Simulation summary

r2SCAN+U predicts that Fe$_{3}$CaO$_{5}$ in Cmcm has a m$_{h}$* (∥ a) of 5.6 m₀ and a hole effective mass along the b axis of 8.9 m₀.
r2SCAN meta-GGA gives Mo5C2 in C2/c a N(E$_{F}$) of 0.60 per eV per atom.